Computed values

[r2SCAN with a full core hole] amorphous ternary oxide containing indium and gallium in a mole ratio of 1 to 5, O atom (neighbours Ga at 1.88 Å (which has 4 O), Ga at 1.92 Å (5 O), Ga at 1.92 Å (5 O)), undefected host, quenched structure no. 4, broadening width 1 eV, energies corrected to reproduce the experimental peak in ZnO (remark: such values missed their lab check; a learned potential made the glass): onset energy of the oxygen K-edge NEXAFS spectrum at the 0.25 Mb level = 532.87 eV, centroid energy of the O K-edge absorption spectrum between 528 and 548 eV = 538.96 eV, E_peak (O K-edge XAS, peak 1 of 3) = 534.5 eV, O K-edge absorption peak energy (2nd of 3 peaks) = 537.6 eV, O K-edge XANES peak position (peak 3 of 3) = 541.2 eV
[r2SCAN] amorphous phase of In-Ga-Zn-O with 1:4:1 cation stoichiometry, O atom (bonded to 2 In, 1 Ga and 1 Zn; 1.97 Å from the defect) at an O vacancy (charge +2; the missing O was bonded to 2 Ga and 1 Zn; nearest metals Zn at 2.0 Å, Ga at 2.4 Å, Ga at 3.0 Å, Zn at 3.5 Å and In at 3.6 Å) (remark: such values missed their lab check; a learned potential made the glass): ¹⁷O quadrupole coupling constant (C_Q) = 3.90 MHz, electric field gradient asymmetry parameter = 0.82
[r2SCAN+rVV10] HfO2:(Y,Nb) in the polar Pca2₁ phase, on 6.25% and 6.25% of cation sites respectively, (001) layer under equibiaxial strain of +2%, one Hf28Y2Nb2O64 special quasi-random cell, domain-wall-free switching with interchange of spacer and polar sublayers: transition-state cell volume normalised by the number of cation sites = 34.54 Å³, calculated band gap E_g (at the transition state) = 3.65 eV
[HSE06] Zn on Al's site near the interface of amorphous Al2O3 on amorphous In3GaZn2O8, 0.3 Å into the amorphous Al2O3 from interface 1, at a site bonded to 4 O (remark: one site in one model; this method missed its lab check; includes rebonding): optical (vertical) transition level ε_opt(0→-1) with respect to the valence band maximum of amorphous In3GaZn2O8 = 2.67 eV, reorganisation energy released in charge state -1 after vertical charge transition from 0 = 1.67 eV, mass-weighted displacement ΔQ between charge states 0 and -1 = 6.8 amu^½ Å
[LAK on r2SCAN geometries] amorphous phase of In-Ga-Zn-O with 1:1:2 cation stoichiometry, O atom (bonded to 1 In, 1 Ga and 1 Zn; 3.62 Å from the defect) at an O vacancy holding one H (charge -1; as H on metal; the missing O was bonded to 1 In, 1 Ga and 2 Zn; nearest metals In at 1.7 Å, Zn at 2.1 Å, Zn at 2.2 Å, Ga at 2.6 Å and Ga at 3.5 Å) (remark: such values missed their lab check; a learned potential made the glass; metals trap two of the electrons, and in HSE06 such forms are almost never as stable as charge +1): ¹⁷O quadrupole coupling constant (C_Q) = 3.44 MHz
[DD-RSH-CAM] PbZrO3 (lead zirconate) in Pbam, Mo at the Zr position (Mo(Zr)) (remark: this charge state isn't settled): r_min(Mo–O), charge state q = +2 = 1.75 angstrom, Mo dopant offset from the lattice site at q = +2 = 0.12 angstrom, r_min(Mo–O), charge state q = +1 = 1.78 angstrom, Mo dopant offset from the lattice site at q = +1 = 0.09 angstrom, r_min(Mo–O), charge state q = 0 = 1.95 angstrom, Mo dopant offset from the lattice site at q = 0 = 0.10 angstrom
[r2SCAN] amorphous ternary oxide containing gallium and zinc in a mole ratio of 1 to 2, O atom (bonded to 4 Zn; 2.68 Å from the defect) at interstitial H (charge +1; as a hydroxyl; nearest metals Zn at 2.3 Å, Zn at 2.5 Å, Ga at 2.6 Å, Zn at 2.8 Å and Zn at 2.9 Å) (remark: such values missed their lab check; a learned potential made the glass): ¹⁷O quadrupole coupling constant (C_Q) = -1.95 MHz, electric field gradient asymmetry parameter = 0.74
[HSE06 on r2SCAN geometries] amorphous phase of In-Ga-Zn-O with 2:1:1 cation stoichiometry, O atom (bonded to 3 In and 1 Ga; 3.38 Å from the defect) at an O vacancy holding one H (charge -1; as H on metal; the missing O was bonded to 3 In and 1 Zn; nearest metals Zn at 1.7 Å, In at 1.9 Å, In at 2.0 Å, In at 2.4 Å and Ga at 3.7 Å) (remark: such values missed their lab check; a learned potential made the glass; it may ionize in a larger cell; metals trap two of the electrons, and in HSE06 such forms are almost never as stable as charge +1): ¹⁷O quadrupole coupling constant (C_Q) = -2.17 MHz
[LC-ωPBE-D3(BJ)/SMD//B3LYP-D4] HO2⁻-mediated Ge–Ge bond oxidation of the Ge model cluster GeH2(GeH3)–GeH3 in water, 4 additional explicit water molecules, 1 M etchant, single-step oxidation (remark: this method missed its lab check; ωB97M-V's barriers for Ge and SiGe are far above those from measured etch rates): ΔG‡ at 25 °C (maximum rise in G from the reactants or any prior minimum) = 151.6 kJ mol⁻¹, lg(k/s⁻¹) per bond from Eyring theory at 25 °C and c(etchant) = 1 mol/L = -13.8
[DD-r2SCAN] c-boron arsenide, Sb at the B position (Sb(B)), total magnetic moment 0 μB for q = +2 and 1 μB for q = +1 (remark: such values missed their lab check): classical (Franck-Condon) emission energy for radiative electron capture at charge +2 = 0.81 eV, vertical absorption energy for exciting an electron from the defect at charge +1 to the conduction band = 0.98 eV, vertical emission energy for radiative capture of a hole by the defect in charge state +1 = 0.90 eV, optical ionization energy (vertical) for hole detrapping from charge +2 = 1.07 eV
[a mean-field microkinetic model on r2SCAN+rVV10//rev-vdW-DF2 (worse than guessing on published processes)] thermal ALD of HfSi on Si-terminated HfSi(210) (axes b < c < a) from Hf(CH3O)(MeCp)2(CH3), then SiHCl3, then H2, doses: 10 Pa for 2 s then 100 Pa for 10 s then 100 Pa for 10 s, with 5 s purges (remark: this model missed its lab check; the model has no sink for the precursor's carbon, so any that stays limits growth; some by-products' volatility is assumed; no growth of HfSi, with solid C favoured; that may be false, as this functional puts deposition too far uphill): net Hf deposition per ALD cycle at 100 °C = 0.00 atoms/nm², net Si deposition per ALD cycle at 100 °C = 0.00 atoms/nm²
[RPBE on rescaled r2SCAN geometries] Re in P63/mmc, free-standing 2.9 nm thick (0001) film, 13 atomic layers, 300 K, current along [11-20] (remark: not checked against measurements; a lower magnetic state may have been missed): ballistic conductance per unit width for a Fermi level shift of -0.2 eV = 46.1 G₀/nm, ballistic conductance per unit width for a Fermi level shift of -0.1 eV = 43.1 G₀/nm, ballistic conductance per unit width for a Fermi level shift of +0.1 eV = 38.5 G₀/nm, ballistic conductance per unit width for a Fermi level shift of +0.2 eV = 37.8 G₀/nm
[r2SCAN + harmonic transition-state theory] HfB2 (hafnium diboride) in P6/mmm, F interstitial migration, fast-diffusion direction, which lies in the (001) plane, HF/H2 atmosphere at 1 bar per gas, dilute-limit model excluding compound formation (remark: not checked against measurements): log10 P (permeability in atoms/m/s, T = 100 °C) = -81.1, log10 P (permeability in atoms/m/s, T = 400 °C) = -37.1, log10 P (permeability in atoms/m/s, T = 800 °C) = -16.6
[rev-vdW-DF2] SiH2Cl adsorbed on Si-terminated tetragonal MoSi2(112) precovered with 3.6 (Cp) per nm², simulation cell of 1.65 nm² in the surface plane (remark: the search may have missed a lower arrangement of the layer): nearest-neighbour distance from adsorbate Si to surface Si = 2.38 angstrom, d_max(Si-H) within the adsorbate = 1.49 angstrom, Si–Cl bond distance in the adsorbate = 2.10 angstrom
[ωB97M-V/SMD//B3LYP-D4] Sn–O bond scission in Sn(OH)3-OSn(OH)3, a molecular model of SnO2, via acidic hydrolysis with H3O⁺ in water, microsolvated by 2 additional H2O, c(etchant) = 1 mol/L, bond hydrolysis (remark: this method missed its lab check; the change with temperature is unreliable; rough, as its top isn't a saddle; the metal has fewer neighbors than in many solids, so may react far more easily than its film; the metal may hold too few waters; ωB97M-V's barriers on metals are below measured ones; forms with a further bridge, which can be much lower, were left out): ΔG‡ at 80 °C (maximum rise in G from the reactants or any prior minimum) = 50.0 kJ mol⁻¹, lg(k/s⁻¹) per bond from Eyring theory at 80 °C and c(etchant) = 1 mol/L = 5.5, ΔG‡ at 160 °C (maximum rise in G from the reactants or any prior minimum) = 51.8 kJ mol⁻¹, lg(k/s⁻¹) per bond from Eyring theory at 160 °C and c(etchant) = 1 mol/L = 6.7
[LAK on r2SCAN geometries] amorphous In-Ga-Zn oxide (In:Ga:Zn = 4:2:3), O atom (bonded to 2 In and 2 Zn; 2.93 Å from the defect) at an O vacancy (charge 0; the missing O was bonded to 2 In and 1 Zn; nearest metals In at 1.8 Å, Zn at 2.0 Å, In at 2.1 Å, In at 3.5 Å and Ga at 3.5 Å) (remark: such values missed their lab check; a learned potential made the glass): ¹⁷O quadrupole coupling constant (C_Q) = -1.49 MHz